Computed values

crystal & symmetry & case & method & remark & result \\
\hline
self-trapped holes (a peroxide at charge +2) in amorphous Ga-Zn oxide (Ga:Zn = 1:5) & - & - & DD-PBE0 & a learned potential made the glass; not checked against measurements, and a related check on crystals missed & standard deviation over sites at the top of the valence band of the transition level (+2/0) 0.21 eV; standard deviation over sites at the top of the valence band of the transition level above valence band (+2/0) 0.22 eV \\
Al(acac)(CH$_3$)$_2$(ads) on Mo(111) & - & acac: acetylacetonate & rev-vdW-DF2 & this method missed its lab check on binding energies & harmonic free energy of adsorption at 10 Pa (200 °C) -1.91 eV; harmonic free energy of adsorption at 10 Pa (300 °C) -1.57 eV; harmonic free energy of adsorption at 10 Pa (400 °C) -1.24 eV \\
gaseous C16H36N2O2Sb2 (SMILES CC(C)(C)[O][Sb]12=[Sb]([O]C(C)(C)C)([N]1C(C)(C)C)[N]2C(C)(C)C) & - & from the crystal with space group P21/c, 2 formula units per primitive cell & rev-vdW-DF2 & - & dipole moment 0.00 D; lowest harmonic wavenumber 18 cm-1; mean Sb-O bond length 2.024 Å; mean Sb-N bond length 2.054 Å; mean Sb-Sb bond length 3.182 Å \\
amorphous In-Ga oxide (In:Ga = 2:1) & - & In atom (neighbours O at 2.06, 2.13, 2.13, 2.18, 2.22 and 2.30 Å; nearest metal In at 3.16 Å), defect-free, quenched sample 7 & LAK ΔSCF on r2SCAN geometries & not checked against measurements; a learned potential made the glass & core-level In 3d binding-energy shift (relative to its element's mean in the defect-free film) -0.28 eV \\
SiO2 on the polar faces of 4H-SiC (model 3) & - & O atom (bonded to 2 Si at 1.64 to 1.66 Å with an angle of 135°; 2.6 Å from the defect's centre; 1.7 Å into the amorphous SiO2 from the interface at the C face (000-1) of 4H-SiC) at an O vacancy (charge 0; 1.7 Å into the amorphous SiO2 from the interface at the C face (000-1) of 4H-SiC) in a stack & HSE06 ΔSCF & atoms' shifts narrowly missed their lab check; one small model of the interface & core-level O 1s binding-energy shift (relative to the mean line inside the amorphous SiO2 without the defect) -0.76 eV \\
the reaction SiHCl3* → SiHCl2* + Cl* on Si-terminated CoSi2(111) precovered with 1.8 PF3 per nm² & - & 1.12 nm² cell & harmonic transition-state theory on r2SCAN+rVV10//rev-vdW-DF2 & the same calculation in rev-vdW-DF2 missed its lab check on clean surfaces' barriers & log10 of the forward rate constant in s⁻¹ (200 °C) -0.8; log10 of the forward rate constant in s⁻¹ (300 °C) 1.5; log10 of the forward rate constant in s⁻¹ (400 °C) 3.1; log10 of the backward rate constant in s⁻¹ (300 °C, per site at unit coverages) -4.5; log10 of the reaction probability per collision from the gas (300 °C, if the layer doesn't block it) -10.5 \\
F_O defect in amorphous InGaZnO$_4$ with a low mass density of 4.75 g cm⁻³ & - & - & HISS & a learned potential made the glass; not checked against measurements & standard deviation over sites of the Fermi level, counted upwards from the conduction band minimum, at which the ion takes two electrons and parts into a neutral O vacancy and a distant ion (charge +1) 0.27 eV \\
reaction of adsorbed CH with adsorbed O to form adsorbed OH and adsorbed C on Ir(100) & - & - & r2SCAN+rVV10//rev-vdW-DF2 & the same calculation in rev-vdW-DF2 missed its lab check & activation barrier from the separately adsorbed reactants 1.55 eV \\
the gas-phase ligand exchange GaF3 + SiH(CH3)3 → GaHF2 + SiF(CH3)3 & - & - & ωB97M-V//ωB97X-D3(BJ) & - & Eckart tunneling factor at the highest transition state (100 °C) 1; Eckart tunneling factor at the highest transition state (200 °C) 1; Eckart tunneling factor at the highest transition state (300 °C) 1; Eckart tunneling factor at the highest transition state (400 °C) 1 \\
monoclinic HfO$_2$ & P2$_1$/c & Li interstitial paired with Hf-site Ti, charge -1, spin 1, about C1 symmetry, nucleus: O with 3 Hf at 2.09 to 2.18 Å and 1 Ti at 2.19 Å, 2.19 Å from the atom with the most spin & HSE06 & the sign means little, as η is near 1 & quadrupole coupling eQVzz/h of ¹⁷O -0.45 MHz; field-gradient asymmetry η 0.94 \\
H-terminated Si(110) (apart from the reaction site) & - & band of the rock of GeH3 bonded to Ge (mixed with the motion of the slab's own bonds; one mode per cell) at the reacting site after the step Ge2H6(g) → Ge2H5* + H* (at two bonded surface atoms (bare Si and bare Si)), in-plane cell area of 1.3 nm² & r2SCAN+rVV10 & the product may have lower forms & harmonic wavenumber 449 cm-1 \\
O out-diffusion at Al-terminated NiAl(100) & - & O coverage 10.6 nm⁻² (7 per cell), least strongly bound atom, lowest-energy site at depth 2.15–4.3 Å → lowest-energy subsurface site at depth ≤ 2.15 Å, others stay on the surface & RPBE on rescaled rev-vdW-DF2 geometries & not checked against measurements; the layer reconstructs the surface, and other reconstructions may be lower; a whole plane shifted sideways, so it may depend on the slab's size; metastable, as a structure with another adatom moved lies lower; the saddle leads to a state with a displaced host atom; not the effective barrier, as the route passes a lower minimum that would trap the atom & energy of the saddle point relative to the starting site (without zero-point energy) 0.04 eV \\